Computed values

| Compound | Space group | Case | Functional | Remark | Result |
|---|---|---|---|---|---|
| additional Ni atom in F-doped silica glass (SiOF) with 7% F | - | E<sub>F</sub> halfway between the valence and conduction band edges | PBEsol on r2SCAN geometries | not checked against measurements; the glass is a bond-switching model | equilibrium charge state 1 e |
| ZrN | Fm-3m | randomly placed Ru atoms on Zr sites, 12.0 per 100 lattice sites, or 24% of the Zr sites | r2SCAN on PBEsol geometries | - | approx. Zr share of PDOS(E<sub>F</sub>) 50 %; approx. N share of PDOS(E<sub>F</sub>) 15 %; approx. Ru share of PDOS(E<sub>F</sub>) 35 % |
| amorphous indium gallium zinc oxide with an atomic ratio of In:Ga:Zn = 1:3:6 | - | Zn atom (with a share of the trapped electrons; neighbours O at 1.99, 2.03 and 2.15 Å; nearest metal Zn at 2.41 Å; 2.61 Å from the defect) at interstitial H (charge -1; as a hydroxyl; nearest metals Zn at 2.6 Å, Zn at 2.6 Å, Zn at 2.6 Å, Ga at 2.6 Å and Zn at 2.8 Å) | r2SCAN ΔSCF | not checked against measurements; a learned potential made the glass; it may ionize in a larger cell; metals trap two of the electrons, and in HSE06 such forms are almost never as stable as charge +1; includes a lasting rearrangement of the glass; without the cell's charged background, about 0.2 eV higher per unit of positive charge | Zn 2p binding energy relative to the average for zinc in the defect-free film 0.02 eV |
| H-terminated Si(110) (one H per surface Si atom) | - | etch step (*Si)(*SiH)SiBr2 + HBr(g) → (*SiH)SiBr3 + *SiH (HBr breaking the Si-Si back bond; once the site has reacted with 1 HBr), computational cell spanning 1.25 nm² in the surface plane | r2SCAN+rVV10 | - | interatomic distance between the newly bonded Si and Br atoms in the product 2.22 angstrom; interatomic distance between the newly bonded Si and H atoms in the product 1.49 angstrom |
| reaction Rh(EtCp)(cod)* → Rh(cod)* + (EtCp)* on Rh(111) precovered with 5.7 NH per nm² | - | 1.57 nm² cell, cod: 1,5-cyclooctadiene | RPBE//rev-vdW-DF2 | any barrier to entering the layer is left out; the saddle is mainly another motion than the bond's breaking | E<sub>TS</sub> relative to the gas-phase reactant 2.57 eV |
| amorphous InGaO_x (In/Ga = 1/5) | - | Ga atom (bonded to 4 O at 1.82 to 1.89 Å) (the 2nd highest in coupling of 5 such), non-defective cell, melt-quench realization 6 | DFT-r2SCAN | such values missed their lab check; a learned potential made the glass | ⁷¹Ga NMR quadrupolar coupling parameter C_Q 10.7 MHz; η<sub>Q</sub> 0.33 |
| wurtzite zinc(II) oxide | - | (V<sub>O</sub> + Na<sub>Zn</sub>) complex, N↑ − N↓ equivalent to 0 μB at q = +1 and 1 μB at q = 0 | DFT-HSE06 | one charge is never the lowest (negative U); from an extrapolated curve; such values missed their lab check | Franck–Condon relaxation energy in charge state 0 after a vertical transition from charge state +1 1.01 eV; S (q = 0, from the q = +1 geometry) 56 |
| amorphous InGaO_x (In/Ga = 2/1) | - | O atom (neighbours Ga at 1.91 Å (which has 5 O), In at 2.04 Å (5 O), In at 2.07 Å (5 O); 3.92 Å from the defect) at an O vacancy (charge +2; the missing O was bonded to 3 In and 1 Ga; nearest metals Ga at 1.8 Å, In at 2.1 Å, In at 2.1 Å, In at 2.6 Å and Ga at 3.8 Å) | HSE06 on r2SCAN geometries | such values missed their lab check; a learned potential made the glass; includes a lasting rearrangement of the glass | ¹⁷O QCC (C_Q) 5.37 MHz; η<sub>Q</sub> 0.72 |
| surface reaction CH<sub>2</sub>CNCH<sub>2</sub>* → CH<sub>2</sub>NCCH* + H* over η2-CuAl(001) (Al/Cu termination, b < c < a setting) | - | - | optB88-vdW//rev-vdW-DF2 | not checked against measurements | reaction energy with each species adsorbed separately 0.31 eV |
| Ce in place of Hf at the 180° domain wall on (100) in polar orthorhombic (Pca21) HfO2 | - | with the tetragonal pattern reversed and the polar layers in register, charge 0, defect at (0, 0, 0) of the non-polar parent's cell, one defect per 51 Å² of wall | PBEsol on r2SCAN+rVV10 geometries | not checked against measurements | binding energy between defect and domain wall, E<sub>b</sub> > 0 for attraction 0.247 eV; absolute value of the defect energy difference between the two domains 0.003 eV |
| gaseous PH2(iPr) | - | name: isopropylphosphine | binary-encounter-Bethe (BEB) theory on Hartree-Fock orbitals with an ωB97M-V threshold | this method missed its lab check | peak total electron-impact ionisation cross-section 12.4 Å² |
| bixbyite In2O3 | Ia-3 | Cd on In's site, charge +1, spin 1, on the In site with 6 O at a mean 2.19 Å, about C2 symmetry, nucleus: In with 6 O at 2.15 to 2.27 Å, 2.27 Å from the atom with the most spin, mean of 2 alike | DFT-HSE06 | a lower, rearranged state exists | C<sub>Q</sub>(¹¹⁵In) 169 MHz; quadrupolar asymmetry parameter η<sub>Q</sub> 0.38; net spin within the atom's Voronoi cell -0.005 electrons; N<sub>s</sub>↑ − N<sub>s</sub>↓ in the atom's PAW sphere -0.003 electrons; PAW-sphere p spin population of the atom -0.004 electrons |
| tetragonal SrTiO<sub>3</sub>(001) with a SrO top layer, originally bare, after O-to-F substitution of 9.9 O per nm² at 2 F per replaced O | - | simulation cell with a 1.21 nm² cross-section parallel to the surface | HSE06//r2SCAN+rVV10 | a rebuilt layer, which a real surface needn't reach | ΔV<sub>vac</sub> relative to the unmodified surface, referenced to the bulk-like potential in the slab interior 1.65 eV |
| wurtzite gallium(III) nitride | - | (V<sub>N</sub> + Ge<sub>Ga</sub>) complex, charge +1, spin 1/2, about C3v symmetry, nucleus: N with 4 Ga at 1.94 to 1.96 Å, 4.56 Å from the atom with the most spin, mean of 6 alike | DFT-HSE06 | - | ¹⁴N isotropic hyperfine coupling constant 1.03 MHz; dipolar hyperfine coupling T of ¹⁴N (A∥ = A<sub>iso</sub> + 2T) 0.20 MHz; C<sub>Q</sub>(¹⁴N) -0.07 MHz; net spin within the atom's Voronoi cell 0.004 electrons; PAW-sphere p spin population of the atom 0.002 electrons |
| transition state 2 for oxidative attack of aqueous H<sub>2</sub>O<sub>2</sub> on the Si-Si bond of the Si model cluster SiH<sub>2</sub>(SiH<sub>3</sub>)-SiH<sub>3</sub> | - | 6 further explicit waters, etchant at 1 mol/L, multistep oxidation; at this point: Si-O forms, Si-Si breaks, O-O breaks and H transfer | ωB97M-V/SMD//B3LYP-D4 | - | WBI of the Si–Si bond to the leaving group 0.71; IAO partial charge of the central Si 0.15 e; intrinsic atomic orbital (IAO) charge of the departing silicon 0.65 e; bond order (Wiberg) of the nascent Si–O bond 0.17 |
| alpha-cristobalite SiO<sub>2</sub> (101) surface carrying 4.9 × 10¹⁴ single silanols/cm² | - | band of the antisymmetric C-H stretch of CH3 bonded to Si (6 modes per cell) at the reacting site before the step O-SiMe3* + GaMe3 → O-GaMe2* + SiMe4 (earlier: SiMe3(NMe2) binds at O-H and loses NMe2 as HNMe2), cell covering 1.6 square nanometres | DFT-PBEsol | - | avg. bond length (stretching bonds) 1.104 angstrom |